Formula, Case, Functional, Remark, "Stable defect charge at EF − EV = 0, with EV that of GaAs [e]", "q(EF = E_CBM), GaAs [e]"
Ga_As near the HfO₂/GaAs(110) interface, "site 7.3 Å inside GaAs from interface 1, where the upper (110) face of GaAs meets HfO₂, with 4 Ga nearest neighbours", r2SCAN meta-GGA, one site in one model; shallow levels aren't counted, 0.00, -2